DFT results

gas-phase dissociative ionization e⁻ + SH(OMe) → S(OMe) + H⁺ + 2 e⁻ by ωB97M-V//ωB97X-D3(BJ) (remark: not checked against measurements) -> thermochemical threshold Eth(0 K) 16.70 eV
BN/Mo(321) adsorption system by rev-vdW-DF2 -> net atoms-in-molecules (AIM) charge of the adsorbate -1.33 e, work function change upon adsorption at one adsorbate per 1.11 nm² 0.12 eV, largest harmonic frequency of the adsorbed species 1157 1/cm
isolated neutral Co–Rb atom pair, zero of energy at infinitely separated atoms, lowest electronic state obtained by scalar-relativistic LDA (remark: not checked against measurements) -> interatomic potential at 2 Å -0.726 eV, interatomic potential at 2.2 Å -1.180 eV, interatomic potential at 2.4 Å -1.458 eV
self-trapped holes (a peroxide at charge +2) in amorphous InGaZnO4 (cooled at 270 K/ps), on atoms within a few Å of an O site at the top of the valence band, originally bonded to Zn at 1.94 Å, Zn at 1.99 Å, Zn at 2.00 Å, In at 2.22 Å by HISS (remark: a learned potential made the glass; not checked against measurements, and a related check on crystals missed; one site in one model) -> trap depth Ec − Et (+2/0) 2.27 eV, trap level Et − Ev (+2/0) 1.24 eV
splitting of cyclo[CH(SiCl)CHCHCHCH] into cyclo[CH(Si)CHCHCHCH] and atomic chlorine on silicon-terminated tetragonal MoSi2(112) (all species adsorbed) by rev-vdW-DF2 (remark: this method missed its lab check; the surface itself rearranges) -> forward barrier Ea,fwd, referenced to the adsorbed reactant 0.54 eV
methylated a-SiO2 representing SiOCH, with surface densities of 2.8 nm⁻² for Si-CH3 and 1.4 nm⁻² for OH, reaction O-H* + Ru(tmm)(CO)3 → O-Ru(CO)3(tmm·H)* (Ru(tmm)(CO)3 = tricarbonyl(trimethylenemethane)ruthenium) at a full inhibitor layer of butyltrihydroxysilane (bound by Si(nBu)(OH)3 → SiC4H11O3* + H*; 2.8 per nm²), 1.45 nm² supercell, gas pressure 10 Pa by transition-state theory on optB88-vdW//r2SCAN+rVV10 (remark: not checked against measurements; from a constrained structure, not a true saddle; one patch of a glass that a learned potential made; the product can fall back, so it assumes a further step that takes 1 s; the slab may have a lower form; the true top may be higher; with estimated vibrations) -> log10 of the site-normalized net reaction rate in s⁻¹ at 150 °C, with competing channels neglected -22.5, log10 of the site-normalized net reaction rate in s⁻¹ at 250 °C, with competing channels neglected -20.9, log10 of the site-normalized net reaction rate in s⁻¹ at 350 °C, with competing channels neglected -19.7
single Nb-for-Sc substitution 4.9 Å under the mixed Al–Sc termination of Al3Sc(111) by rev-vdW-DF2 -> h_Nb above the clean-surface top atomic plane -4.94 Å, Nb offset from the lattice site 0.02 Å, nearest-neighbor Nb–Al distance 2.87 Å, partial charge on Nb from Bader analysis -0.19 e, largest shift in a host atom's position 0.06 Å
an isolated pair of neutral Ti atoms, lowest electronic state found, spin-unrestricted by scalar-relativistic CCSD(T) (remark: unlike r2SCAN's) -> net number of unpaired spins at a separation of 1 Å 2, net number of unpaired spins at a separation of 1.1 Å 2, net number of unpaired spins at a separation of 1.2 Å 2, net number of unpaired spins at a separation of 1.3 Å 2, net number of unpaired spins at a separation of 1.4 Å 2
ZrPdSb in Pnma, r2SCAN-optimized geometry with lattice parameters b < a < c by r2SCAN + Boltzmann transport with a constant mean free path (remark: not checked against measurements) -> Δρ⊥/ρ0 (orbital, averaged over three axes, Bλ = 100 T·nm) 3.4 %, Δρ⊥/ρ0 (orbital, averaged over three axes, Bλ = 1000 T·nm) 67 %, orbital LMR at B × MFP = 100 T nm (mean of three axes) 1.7 %, orbital LMR at B × MFP = 1000 T nm (mean of three axes) 32 %
hydroxylated m-HfO2(-111) slab with 2.3 singly coordinated and 2.3 bridge-bonded OH groups per nm² of surface, C atom (bonded to 3 H and Hf) of intact adsorbed Hf(MeCp)2Me(OMe), areal coverage of 0.76 per square nanometer by r2SCAN ΔSCF on r2SCAN+rVV10 geometries (remark: not checked against measurements) -> core-level C 1s binding-energy shift (relative to C bonded to 3 H and Hf in gaseous Hf(MeCp)2Me(OMe)) -0.53 eV, initial-state part of the C 1s shift (relative to C bonded to 3 H and Hf in gaseous Hf(MeCp)2Me(OMe)) 0.50 eV, final-state (screening) part of the C 1s shift (relative to C bonded to 3 H and Hf in gaseous Hf(MeCp)2Me(OMe)) -1.03 eV
free-standing α-Al2O3(01-12) thin film (corundum, R-3c, 8 cation layers), 4.8 × 4.8 × 13.0 Å cell setting, bare surfaces, lateral lattice parameters relaxed, areas from the unrelaxed slab by r2SCAN+rVV10 (remark: not checked against measurements) -> distance between cation planes 1 and 2, counting inward from the surface (average of top and bottom faces) 1.281 Å, distance between cation planes 2 and 3, counting inward from the surface (average of top and bottom faces) 2.116 Å, distance between cation planes 3 and 4, counting inward from the surface (average of top and bottom faces) 1.408 Å, distance between cation planes 4 and 5, counting inward from the surface (average of top and bottom faces) 2.060 Å
amorphous In-Ga-Zn oxide (In:Ga:Zn = 4:2:3), Ga atom (bonded to 4 O; 3.07 Å from the defect) at interstitial H (charge -1; as a hydroxyl; nearest metals Zn at 2.5 Å, Zn at 2.5 Å, In at 2.6 Å, In at 2.9 Å and In at 3.0 Å) by HSE06 on r2SCAN geometries (remark: such values missed their lab check; a learned potential made the glass; it may ionize in a larger cell; metals trap two of the electrons, and in HSE06 such forms are almost never as stable as charge +1) -> nuclear quadrupole coupling constant C_Q of ⁷¹Ga 15.3 MHz
P42/nmc tetragonal ZrO2 containing 12.5% titanium on the metal sites, polar-phase (001) in-plane lattice, ε∥ = 0%, this phase in its lowest-energy epitaxial orientation, single quasirandom Zr28Ti4O64 supercell by PBEsol (remark: the same calculation in r2SCAN+rVV10 missed its lab check; the tetragonal cell is distorted, and is tetragonal only on average; linear only in small fields) -> εr^S (static, mean) 42.9, static permittivity normal to the film at fixed strain, with its fourfold axis in the film's plane 55.3, lowest principal static dielectric constant at constant strain 20.4, intermediate principal static dielectric constant (strain-clamped) 50.9, highest principal static relative permittivity at constant strain 57.5
unimolecular gas-phase decomposition of CF3CH2OCF2CHF2 to CF3CH2OCF2 + CHF2, parent molecule: 1,1,2,2-tetrafluoroethyl 2,2,2-trifluoroethyl ether by ωB97M-V//ωB97X-D3(BJ) (remark: not checked against measurements) -> bond dissociation energy D_0 4.07 eV
the second transition state in the aqueous cleavage of the Si-N bond of SiH3-NHSiH3 (a cluster model of hydrogen-rich nitride or polysilazane) by OH⁻, 3 further explicit waters, etchant at 1 mol/L, associative path; at this point: Si-N breaks and H transfer by ωB97M-V/SMD//B3LYP-D4 -> Wiberg index of the scissile Si–N bond to the leaving group 0.45, IAO-derived charge of the silicon center 0.99 e, IAO partial charge of the leaving nitrogen atom -1.07 e
silicon, Al-Fe pair (Al_{Si}–Fe_{i}), charge 0, spin 3/2, about Cs symmetry, nucleus: Si with 4 Si at 2.35 to 2.39 Å and 1 Fe at 2.80 Å, 2.8 Å from the atom with the most spin by r2SCAN on HSE06 geometries -> Voronoi spin population of the atom -0.018 electrons
an isolated pair of neutral Ir and Tl atoms, lowest electronic state found, positive if the Tl end is positive by scalar-relativistic r2SCAN -> dipole moment at a separation of 1 Å -0.42 D, dipole moment at a separation of 1.1 Å -1.72 D, dipole moment at a separation of 1.2 Å -1.53 D, dipole moment at a separation of 1.3 Å -1.02 D, dipole moment at a separation of 1.4 Å -0.31 D, dipole moment at a separation of 1.5 Å 0.34 D
individual Pt adatom on the (100) face of platinum by r2SCAN+rVV10 -> d_min(adatom–Pt) at the lowest-energy adsorption site 2.59 Å, adatom height at the lowest-energy site, relative to the outermost atom of the clean surface 1.61 Å, Bader charge in the most favourable adsorption site -0.06 e, magnitude of the adatom's Hirshfeld magnetic moment (spin only) at the lowest-energy site 0.00 Bohr magnetons
gas-phase ion-pair formation e⁻ + 1-C4F8 → C2F5⁺ + C2F3⁻ + e⁻, parent molecule: octafluoro-1-butene by B2GP-PLYP-D3(BJ)//ωB97X-D3(BJ) (remark: not checked against measurements) -> thermochemical threshold Eth(0 K) 11.47 eV
α-germanium selenide, Li substitutional on Ge, atoms exchanged with reservoirs of the pure elements by r2SCAN+rVV10 with HSE06 band edges (remark: not checked against measurements) -> E_form (EF at midgap) -1.76 eV, ground-state defect charge for EF − EV = Eg/2 -1 e
reaction WCl5(g) → W(s) + 5/2 Cl2(g) by optB88-vdW//rev-vdW-DF2 (remark: this method missed its lab check, putting depositions too far uphill) -> ΔEel for the reaction 5.25 eV, ΔrG at 200 °C, pi = 1 bar for every gas 4.37 eV, ΔrG at 300 °C, pi = 1 bar for every gas 4.20 eV, ΔrG at 400 °C, pi = 1 bar for every gas 4.03 eV
water attack in the aqueous phase that breaks the Si–Si bond of SiF2-Si on a (100)-type edge of a ten-atom silicon cage passivated with hydrogen, microsolvated by 3 additional waters, in pure water, associative channel by r2SCAN-D4/SMD//B3LYP-D4 (remark: this method missed its lab check) -> Gibbs free energy of activation ΔG‡ at 25 °C for the greatest climb from the reactants or any previously reached minimum 53.3 kJ/mol, base-10 logarithm of the per-bond Eyring rate (s⁻¹) in neat water at 25 °C 3.4
H adatom on clean AlN(10-10), surface concentration 1.08E14 cm-2 by ωB97M-V//r2SCAN+rVV10 (remark: not checked against measurements) -> E_slab+ads − E_slab − E_ads,free -2.36 eV, adsorption energy E_ads, with ½ E(H2) as the adsorbate reference -0.01 eV
Hf(OtBu)4 adsorbed on Ru(0001), with a quarter layer of O in hcp hollows (2×2), intact molecule, surface coverage 0.57 nm^-2 by r2SCAN+rVV10 (remark: a bond of the surface opens) -> substrate deformation energy E_def,sub 0.93 eV, distortion energy of the adsorbate, E_dist,ads 2.70 eV, E_int between the deformed adsorbate and surface -5.56 eV, nonlocal dispersion contribution to the adsorption energy -1.90 eV